| Compound | Case | Method | Remark | Result |
|---|---|---|---|---|
| TiO2 termination of the clean tetragonal SrTiO3(001) surface | etch step SOCl2(g) → 2 Cl (each on 1 Ti) + SO (on 2 O and 1 Ti) (SOCl2 breaking its S-Cl bond), A = 1.21 nm² per surface cell | r2SCAN+rVV10 | not checked against measurements | reaction energy ΔEr from the isolated reactants to the product -3.76 eV |
| dissociation of adsorbed N<sub>2</sub>H<sub>4</sub> into 2 adsorbed NH<sub>2</sub> on Ru(10-15) at an O precoverage of 8.9 nm⁻² | slab cell with a surface area of 1.35 nm² | rev-vdW-DF2 | not checked against measurements; the layer rearranges into a higher form than its reference, and a lower one may exist; the search may have missed a lower arrangement of the layer | reaction energy for separately adsorbed reactants and products -1.25 eV |